Computed values

According to r²SCAN+rVV10, the band of the bend of OH bonded to Hf and Si (mixed with the Si-O stretch of OH bonded to Si; bend of OH bonded to Si; 2 modes per cell) at the reacting site before the step Hf-O-H* + SiH3(NiPr2) → Hf-O-SiH3* + HNiPr2 (earlier: HfCl4 binds at O-H and loses Cl as HCl, then H2O replaces the grafted group's Cl with OH, releasing HCl (three times)) on α-cristobalite SiO2(101) slab bearing 4.9 single silanols (≡Si-OH) per square nanometer of surface (1.6 nm² cell) (remark: such values missed their lab check in r2SCAN+rVV10) has an intensity-weighted centroid of the harmonic frequencies of 1005 cm^-1.